Calculated properties

## hexagonal GaN, Sr_Ga, charge 0, spin 1/2, about Cs symmetry, nucleus: Sr with 5 N at 2.31 to 3.05 Å, part of the defect, 2.32 Å from the atom with the most spin
PBEsol on HSE06 geometries results
remark: the isotropic part lacks core polarization
⁸⁷Sr Fermi contact constant a: 16.9 MHz
⁸⁷Sr anisotropic hyperfine coupling b (A∥ = a + 2b): -12.9 MHz

## tetragonal TiSrO3, V_O–Al_Ti pair, charge +2, spin 1/2, on the O site with 4 Sr and 2 Ti at a mean 2.49 Å, about C1 symmetry, nucleus: Sr with 12 O at 2.65 to 2.91 Å, 2.79 Å from the atom with the most spin
PBEsol on HSE06 geometries results
remark: some of the distortion may be the host's own; the isotropic part lacks core polarization
⁸⁷Sr Fermi contact constant a: 2.53 MHz
⁸⁷Sr anisotropic hyperfine coupling b (A∥ = a + 2b): 0.11 MHz

## β-Ga2O3 (space group C2/m), Sr_Ga, charge 0, spin 1/2, on the Ga site with 6 O at a mean 2.00 Å, about C1 symmetry, nucleus: Sr with 7 O at 2.25 to 2.95 Å, part of the defect, 2.39 Å from the atom with the most spin
HSE06 results
remark: a lower, rearranged state exists; the isotropic part lacks core polarization
⁸⁷Sr Fermi contact constant a: -4.93 MHz
⁸⁷Sr anisotropic hyperfine coupling b (A∥ = a + 2b): -4.82 MHz

## hexagonal La2O3 (space group P-3m1), Sr_La–F_O pair, charge +1, spin 1/2, on the O site with 6 La at a mean 2.73 Å, about C1 symmetry, nucleus: Sr with 6 O at 2.38 to 2.83 Å and 1 F at 2.82 Å, part of the defect, 2.83 Å from the atom with the most spin
r2SCAN on HSE06 geometries results
remark: a lower, rearranged state exists; the isotropic part lacks core polarization
⁸⁷Sr Fermi contact constant a: 5.05 MHz
⁸⁷Sr anisotropic hyperfine coupling b (A∥ = a + 2b): -0.60 MHz

## monoclinic HfO2 (space group P2_1/c), Sr_Hf–F_O pair, charge 0, spin 1/2, on the O site with 3 Hf at a mean 2.08 Å, about C1 symmetry, nucleus: Sr with 1 F at 2.30 Å and 6 O at 2.31 to 2.47 Å, part of the defect, 2.37 Å from the atom with the most spin
DD-PBE0 on HSE06 geometries results
remark: this charge is never the stable one; the isotropic part lacks core polarization
⁸⁷Sr Fermi contact constant a: -17.6 MHz
⁸⁷Sr anisotropic hyperfine coupling b (A∥ = a + 2b): -5.64 MHz